First-principles data

With r2SCAN, we obtain for a (100)-oriented surface of YMoN3 (space group No. 15) a surface energy of 1.59 J/m2.
Calculations on a (110)-oriented surface of Cu3ScO6 (space group No. 65) with r2SCAN+U+rVV10 (remark: may be polar) yield a surface energy of 1.29 J/m2.
Calculations on a (10-10)-oriented surface of Tl2TiF6 (space group No. 164) with r2SCAN+U+rVV10 yield a surface energy of 0.28 J/m2.
With r2SCAN, we obtain for a (001)-oriented surface of FeNi15Cu4 (space group No. 85) a surface energy of 1.83 J/m2.